DFT results

We ran r2SCAN on orthorhombic Zn2AlO2N (Cmc21) and found that its shear modulus G is 66 GPa and its modulus of elasticity in tension is 175 GPa.
We ran r2SCAN on Ba3Sn2O7 (I4/mmm) and found that its formation enthalpy is -2.55 eV atom⁻¹.
In experiments on In2Se3 (hexagonal), the density is 5.8 g/cm³ (298 K). In experiments on In2Se3 (phase not stated), the cohesive energy is 3.05 eV per atom (heats of formation). When orthorhombic In2Se3 (Imm2) is calculated with r²SCAN+rVV10, the density is 5.33 g/cm3 and the cohesive energy Ec is 3.34 eV atom⁻¹.
We ran r²SCAN+rVV10 on the (011) surface of Al5O6(BO3) (Cmc21) (remark: may be polar) and found that its surface formation energy is 1.78 J/m2.
We ran r2SCAN on orthorhombic Y2CuS (Cmcm) and found that its bulk modulus B0 is 85 GPa.
When trigonal SbTeBr (P3m1) is calculated with diffusion Monte Carlo on cohesion (with LDA's fixed nodes, against r²SCAN+rVV10), the diffusion Monte Carlo correction to the cohesive energy is -0.15 eV atom⁻¹.
When cubic Mn3Co8Si5 (Pm-3m) (j: 0.3, double counting: fixed, bands: pbesol, kelvin: 600) is calculated with PBEsol+DMFT at 600 K with J = 0.3 eV and a fixed double counting, paramagnetic, the paramagnetic DMFT band gap is 0.0 eV, the maximum single-axis long-lived local moment of the paramagnetic phase from DMFT is 1.86 μB and the largest equal-time local moment ⟨m_z²⟩^(1/2) from dynamical mean-field theory (DMFT) is 2.40 μB.
When rhombohedral Cs2Ba2O3 (R-3m) is calculated with r2SCAN, the density is 5.28 g/cm3, the energy above the convex hull of competing phases is 9 meV per atom and the cohesive energy Ec is 4.04 eV atom⁻¹.